Simulation summary

With optB88-vdW, we obtain for Zn$_\text{Al}$ (site 1 of 3) in PtCuAl$_{6}$ [Pmmm] (1 of 24 replaced) (remark: doubtful: it includes the strain energy of another functional's geometry) a ΔE$_{sub}$ of 0.33 eV.

With optB88-vdW, we obtain for Cu substituting for Pd (12-fold site) in Pd5HgAs [P4/mmm] (1 in 20) (remark: doubtful: it includes the strain energy of another functional's geometry) a ΔE$_{sub}$ of 0.22 eV.